Computed values

[r2SCAN] intermetallic La2NiCu3Ga4 [#115]: La 5d partial density of states at the Fermi level per eV per La atom = 1.14, La 4f partial density of states at the Fermi level per eV per La atom = 0.088, Ni 3d partial density of states at the Fermi level per eV per Ni atom = 0.84, Cu 3d partial density of states at the Fermi level per eV per Cu atom = 0.16, Ga 4s partial density of states at the Fermi level per eV per Ga atom = 0.047, Ga 4p partial density of states at the Fermi level per eV per Ga atom = 0.69
[r2SCAN] TaPd9Zn2 [P4/mmm]: Ta 5d partial density of states at the Fermi level per eV per Ta atom = 0.46, Pd 4d partial density of states at the Fermi level per eV per Pd atom = 0.67, Zn 3d partial density of states at the Fermi level per eV per Zn atom = 0.012
[r2SCAN] Sc6As5S [#12]: Sc 3d partial density of states at the Fermi level per eV per Sc atom = 0.30, As 4s partial density of states at the Fermi level per eV per As atom = 0.001, As 4p partial density of states at the Fermi level per eV per As atom = 0.051, S 3p partial density of states at the Fermi level per eV per S atom = 0.032
[r²SCAN+rVV10] Sr6AuAs2N [P21/c]: Sr 4d partial density of states at the Fermi level per eV per Sr atom = 0.12, Au 5d partial density of states at the Fermi level per eV per Au atom = 0.004, As 4s partial density of states at the Fermi level per eV per As atom = 0.011, As 4p partial density of states at the Fermi level per eV per As atom = 0.064, N 2p partial density of states at the Fermi level per eV per N atom = 0.037
[r2SCAN] Sc3Rh2Si4 (scandium rhodium silicide) [#12]: Sc 3d partial density of states at the Fermi level per eV per Sc atom = 0.75, Rh 4d partial density of states at the Fermi level per eV per Rh atom = 0.52, Si 3p partial density of states at the Fermi level per eV per Si atom = 0.24
[r2SCAN] Zr3AlC2 MAX phase: Zr 4d partial density of states at the Fermi level per eV per Zr atom = 0.40, Al 3p partial density of states at the Fermi level per eV per Al atom = 0.20, C 2p partial density of states at the Fermi level per eV per C atom = 0.045
[r2SCAN] intermetallic Y4Ru3Au [#123]: Y 4d partial density of states at the Fermi level per eV per Y atom = 0.35, Ru 4d partial density of states at the Fermi level per eV per Ru atom = 0.43, Au 5d partial density of states at the Fermi level per eV per Au atom = 0.095
[r2SCAN] Hf4Co7Si6 (hafnium cobalt silicide) [#229]: Hf 5d partial density of states at the Fermi level per eV per Hf atom = 0.33, Co 3d partial density of states at the Fermi level per eV per Co atom = 0.55, Si 3p partial density of states at the Fermi level per eV per Si atom = 0.086